DFT results

Q: What does GGA-PBEsol give for perovskite BaTiO₃ with 1 Ti replaced by Ce in a supercell of 8 formula units (T = 0 K, single domain, constant-strain conditions, stress-free R3m geometry, pseudo-cubic c ≥ b ≥ a) (remark: the same calculation in r2SCAN+rVV10 missed its lab check; the cell is polar, so this may be a frozen ferroelectric's response)?
A: The static relative permittivity ε_r (lowest principal value) is 24.8, the median eigenvalue of the static permittivity tensor ε_s is 38.5 and the largest principal component of the total (electronic + ionic) static dielectric tensor is 38.5.

Q: What does r2SCAN+rVV10 with PBEsol's Born charges and ε∞ give for a (111) MgO/ZnO superlattice in the rock-salt structure (cation planes per layer: 2/1, cell: stress-free, space group: P-3m1, axes: pseudocubic a ≤ b ≤ c, T: 0 K, single domain, constant strain) (remark: not checked against measurements; r2SCAN+rVV10 misses the rise in permittivity seen in real (Be,Mg)O films)?
A: The static relative permittivity ε_r (lowest principal value) is 11.8, the median eigenvalue of the static permittivity tensor ε_s is 12.8 and the largest principal component of the total (electronic + ionic) static dielectric tensor is 12.8.